Computed values

DFT-r2SCAN predicts that phosphorus-site silicon (Si_P) in ordered Ga₀.₇₅Al₀.₂₅P (P4̄3m) (ordered alloy) has a Bader charge on Si for defect charge state q = 0 of -0.58 e and a Bader charge on Si for defect charge state q = -1 of -0.74 e.